Crystal, System, Theory, Remark, Result
reaction AlH2(hfac)* → AlH(hfac)* + H* on Ru(0001), hfac: hexafluoroacetylacetonate, rev-vdW-DF2, this method puts whole depositions too far uphill, "reaction energy E_rxn, non-interacting separate adsorbates -0.24 eV"
(2×1) Si(100) with one fluorine atom chemisorbed on each atom of the surface dimers, "etch step (*Si)2(*SiF)SiF + F2(g) → (*Si)(*SiF)SiF2 + *SiF (F2 breaking the Si-Si back bond; biaxially strained by +2%), supercell cross-section 1.23 nm²", RPBE//r2SCAN+rVV10, not checked against measurements, ΔE_rxn from isolated reactants to product -6.25 eV
bare Ir(111), "reaction Et* + H* → C2H6 (ligand's removal by adsorbed hydrogen; following C2H6 → Et* + H*), 1.02 nm² cell", RPBE//r2SCAN+rVV10, not checked against measurements, "overall reaction energy, products separated -0.57 eV; reaction energy with products still adsorbed -0.30 eV; desorption energy E_des (gaseous product) -0.27 eV"
amorphous Al2O3 with 7.2 OH per nm², "reaction Ru(tmm)(CO)3 → Ru(tmm)(CO)2* + CO (Ru(tmm)(CO)3 = tricarbonyl(trimethylenemethane)ruthenium) at a full inhibitor layer of bis(dimethylamino)dimethylsilane (bound by SiMe2(NMe2)2 + H* → SiC4H12N* + C2H7N; 1.8 per nm²), 1.11 nm² cell", ωB97M-V//r2SCAN+rVV10, not checked against measurements; one patch of a glass that a learned potential made; the slab has a lower form, "reaction energy to the adsorbed products, relative to the separated reactants 0.97 eV; ΔE, separated reactants → separated products 1.20 eV"
"loss of one H atom from adsorbed CH₃CHC to the Ni(111) surface, leaving CH₂CHC* and H*", -, r2SCAN+rVV10//rev-vdW-DF2, not checked against measurements, "reaction energy E_rxn, non-interacting separate adsorbates 0.22 eV"
the reaction cyclo[C(CH2CH3)CH2CH2CHCH]* → EtCpH* + H* on Al/Ir-terminated IrAl(110), EtCpH: 1-ethylcyclopentadiene, r2SCAN+rVV10//rev-vdW-DF2, not checked against measurements, "reaction energy E_rxn, non-interacting separate adsorbates -0.83 eV"
Si₃N₄ with an amorphous structure, "reaction Si-N + NH3 → Si-NH2 + H-N of one molecule with one Si-N bond, one scissile bond of 1.8 Å selected for a low-lying transition state, with 4 N around the target Si and 3 Si around the leaving N, whose other bonds are at 114° and 115° to it", r2SCAN on r2SCAN+rVV10 geometries, the same calculation in r2SCAN+rVV10 missed its lab check on reaction energies; a learned potential made the glass; other bonds change too; the attacked bond doesn't fully break, "energy of reaction from the separated gas molecule and glass, negative when energetically favored 0.81 eV"
amorphous SiO₂ with 4.1×10¹⁴ OH/cm², "reaction C6H4N3* + H2O → benzotriazole + OH* at a full inhibitor layer of benzotriazole (bound by benzotriazole + OH* → C6H4N3* + H2O; 2.1 per nm²), simulation cell cross-section 1.45 nm²", r2SCAN+rVV10, this method missed its lab check on layers' densities and losses; one patch of a glass that a learned potential made; the slab has a lower form, "reaction energy to the adsorbed products, relative to the separated reactants -1.02 eV; ΔE, separated reactants → separated products -0.25 eV; desorption energy E_des of the gas-phase product 0.77 eV"
"loss of one H atom from adsorbed CHCHC(O)CHCC to the Rh(211) surface, leaving CCHC(O)CHCC* and H*", -, optB88-vdW//rev-vdW-DF2, not checked against measurements, "reaction energy E_rxn, non-interacting separate adsorbates -0.23 eV"
"detachment of CO from surface-bound Ni(CO), with both CO and Ni staying adsorbed, on Ni/Si-terminated NiSi(111)", -, optB88-vdW//rev-vdW-DF2, this method puts whole depositions too far uphill, "reaction energy E_rxn, non-interacting separate adsorbates 0.83 eV"
bond-breaking step that turns adsorbed CH₂C into adsorbed CHC plus hydrogen adatom on Co/Si-terminated CoSi₂(110), -, rev-vdW-DF2, not checked against measurements, "reaction energy E_rxn, non-interacting separate adsorbates 0.41 eV"
bond-breaking step that turns adsorbed CH₃CHCH₂ into adsorbed CH₃CHCH plus hydrogen adatom on Al/Ni-terminated NiAl(110), -, RPBE//rev-vdW-DF2, not checked against measurements, "reaction energy E_rxn, non-interacting separate adsorbates 0.31 eV"
the reaction SiClOH* → SiOH* + Cl* on Mo/Si-terminated tetragonal MoSi2(110), -, r2SCAN+rVV10//rev-vdW-DF2, not checked against measurements, "reaction energy E_rxn, non-interacting separate adsorbates -0.28 eV"
step in which adsorbed CH₂ and adsorbed O react to give adsorbed CH and adsorbed OH on Mo(321), -, RPBE//rev-vdW-DF2, not checked against measurements, "reaction energy E_rxn, non-interacting separate adsorbates 0.08 eV"
clean Si(001)-2×1, "reaction PH3(g) → PH2* + H* (dissociative adsorption) at neighbouring atoms of two dimers in one row (bare Ge and bare Ge), 2.36 nm² cell", RPBE//r2SCAN+rVV10, not checked against measurements; the path was followed in a higher electronic state, "energy of reaction, from isolated reactants to product -0.65 eV"
the reaction N(CH3)3* → CH3N(CH2)CH3* + H* on Al-terminated θ-CuAl2(001), -, optB88-vdW//rev-vdW-DF2, not checked against measurements, "reaction energy E_rxn, non-interacting separate adsorbates 0.12 eV"